{"formula": "adsorbed CNC(CH2)NC on Rh(111) with preadsorbed O at 9.9 atoms/nm²", "case": "1.01 nm² cell", "xc": "rev-vdW-DF2", "remark": "the layer rearranges into a higher form than its reference, and a lower one may exist; the search may have missed a lower arrangement of the layer", "shortest bond from adsorbate C to surface Rh [Å]": 1.87, "longest C-N bond length within the adsorbate [Å]": 1.41, "C-C bond length within the adsorbate [Å]": 1.35, "C-H bond length within the adsorbate [Å]": 1.09}